Computed values

r2SCAN+rVV10 gives a C atom (in a molecule with no bond to the surface; bonded to H, 2 C and Hf; one of 8 alike) of intact adsorbed Hf(MeCp)2Me(OMe) on amorphous SiO₂ with a surface Si-CH₃ density of 4.1 nm⁻² (θ = 0.69 nm⁻²) (remark: one small patch, and a learned potential made the glass) a shortest bond length C-C of 1.41 Å, a longest bond length C-C of 1.42 Å and a height above the adsorbate-free surface's top heavy atom of 3.9 Å.